DFT results

r2SCAN run on O8 Ti3 V1 (Immm), neutral titanium-site vacancy (site 2 of 2), calculated in a cell of 36 atoms finished: near-Fermi-level density of states (DOS, window half-width ≈ 0.4 eV) = 0.265 states/eV per atom, total spin magnetic moment of the cell = 0.001 Bohr magnetons, largest on-site spin moment = 0.000 Bohr magnetons
r2SCAN run on BaLa2Ru6Sb6 (Fmmm) finished: near-Fermi-level density of states (DOS, window half-width ≈ 0.4 eV) = 0.478 states/eV per atom, formation energy referenced to the I4/mmm phases of BaRu₂Sb₂ and LaRu₂Sb₂ = 19.17 meV atom⁻¹
r2SCAN+SOC run on La1 Pt3 Sn1 (P4mm) finished: near-Fermi-level density of states (DOS, window half-width ≈ 0.4 eV) = 0.403 states/eV per atom
HSE06 run on As5 In8 N3 (I-4m2) finished: near-Fermi-level density of states (DOS, window half-width ≈ 0.4 eV) = 0.133 states/eV per atom
HISS run on As1 Rh6 Sb3 Sr1 (P-6m2), nickel on the rhodium site (11-fold site), substitution level 1/18 finished: near-Fermi-level density of states (DOS, window half-width ≈ 0.4 eV) = 0.321 states/eV per atom
HSE06 run on Al8 Hf3 Nb1 (R3m) finished: near-Fermi-level density of states (DOS, window half-width ≈ 0.4 eV) = 0.332 states/eV per atom
LDA run on Nb1 P1 V1 (P31m) finished: near-Fermi-level density of states (DOS, window half-width ≈ 0.4 eV) = 0.645 states/eV per atom
PBEsol+SOC run on Cu2Al3 (P-3m1) finished: near-Fermi-level density of states (DOS, window half-width ≈ 0.4 eV) = 0.270 states/eV per atom